Calculated properties

(001) monoclinic RhTaO<sub>4</sub> surface (space group P2/c, monoclinic), 5.1 Å film / HSE / mean nearest-neighbor separation 1.875 angstrom / geometric slab thickness excluding atomic radii 4.152 angstrom / shortest interatomic distance 1.823 angstrom
tetragonal Al<sub>2</sub>SiTe (space group I-42d, tetragonal) / GGA-PBEsol / single-crystal elastic constant C13 42.86 GPa / single-crystal elastic constant C33 86.53 GPa / single-crystal elastic constant C44 36.65 GPa / ν<sub>H</sub> 0.281 / aggregate compressional wave velocity V<sub>P</sub> 5.359 km s⁻¹ / transverse elastic wave velocity in the polycrystal 2.959 km s⁻¹
fergusonite lutetium niobate (space group C2/c, monoclinic) / revPBE0 / calculated largest E<sub>g</sub> near the Fermi energy 6.020 eV / calculated energy gap between occupied and unoccupied states 6.020 eV
zinc-blende aluminum arsenide / LDA / calculated largest E<sub>g</sub> near the Fermi energy 1.314 eV / calculated energy gap between occupied and unoccupied states 1.314 eV [measured: band gap 2.16 eV (approximate)]